At the r2SCAN level, an In atom (bonded to 5 O; 3.91 Å from the defect) at interstitial H (charge -1; as a hydroxyl; nearest metals Zn at 2.2 Å, Ga at 2.2 Å, Ga at 2.6 Å, Zn at 2.8 Å and In at 3.1 Å) in amorphous InGaZnO4 (a-InGaZnO4) (remark: such values missed their lab check, which had only other elements; a learned potential made the glass; metals trap two of the electrons, and in HSE06 such forms are almost never as stable as charge +1; includes a lasting rearrangement of the glass) shows a ¹¹⁵In quadrupolar coupling constant C_Q of -195 MHz and an asymmetry ηQ of the quadrupole coupling tensor of 0.51.